Calculated properties

At the HSE06@PBE level, Si$_2$CN$_4$ (#41) shows a theoretical band gap of 5.75 eV.
At the HSE06@PBE level, the (010) surface of AlGa2As3 (Cmc21) (10.4 Å film) shows a theoretical band gap of 1.91 eV.
At the HSE06@PBE level, a (0 1 0) slab of HfK$_4$CS$_6$ (#44) (11.3 Å film) shows a theoretical band gap of 2.84 eV.
At the HSE06@PBE level, a (0 1 0) slab of alpha-CaH$_2$ (5.3 Å film) shows a theoretical band gap of 4.28 eV.
In the lab, bulk AlN (phase not stated) shows a band gap of 6.28 eV (5 K, direct, optical absorption). According to PBE0@PBE, a (10-10) slab of layered hexagonal AlN (11.4 Å film) has a theoretical band gap of 3.77 eV.
At the DFT (LDA) level, a (1 0 0) slab of InScO$_3$ (#12) (17.3 Å film) shows a theoretical band gap of 2.23 eV.
At the DFT-PBE level, Mg$_2$AsI (#160) shows a theoretical band gap of 0.72 eV.
According to PBE+D3(BJ), AgAl3 (C2/m) has a theoretical band gap of 0.00 eV.
According to DFT-HSE06, CdHgSe2 (P-4m2) has a theoretical band gap of 0.58 eV.
According to DFT-HSE06, CSiO$_4$ (#150) has a theoretical band gap of 7.66 eV.
According to DFT-PBE, Sb2Sn2O7 (Fd-3m) has a theoretical band gap of 2.09 eV.
At the DFT-PBE level, the (0001) surface of Zr3C2 (R-3c) (8.0 Å film) shows a theoretical band gap of 0.00 eV.
According to PW91, the (010) surface of Ga2Al3As2Sb3 (Cm) (4.3 Å film) has a theoretical band gap of 1.56 eV.
Experimentally, bulk MgO (cubic, Fm-3m) has a band gap of 7.5 eV. According to DFT-PBEsol, a (11-20) slab of wurtzite MgO (16.5 Å film) has a theoretical band gap of 3.16 eV.
In experiments on bulk TiRu (B2, Pm-3m), the band gap is 0 eV (a metal, no gap). At the DFT-PBEsol level, a (1 1 0) slab of B2 TiRu (#221) (4.3 Å film) shows a theoretical band gap of 0.00 eV.
Measurements on Si0.5Ge0.5 (alloy, amorphous) find an optical gap of 1.43 eV (film, hydrogenated a-Si,Ge:H, about 50 at.% Ge, magnetron sputtered, Tauc plot). According to DFT (LDA), SiGe (Pmna) has a theoretical band gap of 0.37 eV.
Experiment gives bulk Ga2S3 (Cc) a band gap of 2.8 eV. At the HSE06@PBE level, the (010) surface of monoclinic Ga2S3 (Cc) (6.6 Å film) shows a theoretical band gap of 2.98 eV.
According to HSE06@PBE, the (100) surface of HgTeWO6 (P-421m) (5.3 Å film) has a theoretical band gap of 4.40 eV.
According to DFT-PBE, Ba2CuO3 (Immm) has a theoretical band gap of 0.00 eV.
According to DFT-HSE06, a (1 1 0) slab of half-Heusler SnAuSc (9.2 Å film) has a theoretical band gap of 0.18 eV.
At the DFT-PBE level, Zn$_2$Ca$_3$BaN$_4$ (#38) shows a theoretical band gap of 0.44 eV.
According to DFT-r2SCAN, Ta$_4$ZrC$_5$ (#12) has a theoretical band gap of 0.00 eV.
According to r2SCAN0, the (110) surface of YPaO4 (I41/amd) (5.7 Å film) has a theoretical band gap of 5.33 eV.
According to DFT-PBEsol, a 2D sheet of GeSb$_2$Te$_4$ (#160) (2 layers) has a theoretical band gap of 0.00 eV.
At the DFT-r2SCAN level, CuCoTi$_2$Sb$_2$ (#160) shows a theoretical band gap of 0.00 eV.
At the DFT-PBEsol level, TaLaO$_4$ (#119) shows a theoretical band gap of 2.36 eV.
At the HSE03 level, K2BrCl (P4/mmm) shows a theoretical band gap of 5.77 eV.
According to PW91, a (0001) slab of IrRu$_2$ (#164) (19.7 Å film) has a theoretical band gap of 0.00 eV.
Measurements on Y2S3 (monoclinic, P21/m) find a band gap of 2.58 eV. At the DFT-PBEsol level, Y$_2$S$_3$ (#60) shows a theoretical band gap of 1.89 eV.
According to DFT-PBE, AuCuIn8 (C222) has a theoretical band gap of 0.00 eV.
At the PBE0 level, Ti$_2$LaKO$_6$ (#121) shows a theoretical band gap of 4.22 eV.
According to PW91, the (100) surface of Ga2AlNP2 (Imm2) (3.6 Å film) has a theoretical band gap of 1.13 eV.